DFT results

crystal  space group  system  functional  result
tetragonal Sc-V-Co-Cu compound Sc2V2CoCu  P4/mmm, No. 123  -  PBEsol  formation energy from the elements 0.0 eV per atom
monoclinic Ge4Si3C  Cm, No. 8  (001) in-plane biaxial strain of -1.2%  PBEsol  D(E) averaged from about 0.2 eV below to about 0.2 eV above E_F 0.127 states/eV per atom; ΔE vs. the undeformed cell 2.995 meV per atom; mean biaxial stress (tension positive) -2.100 GPa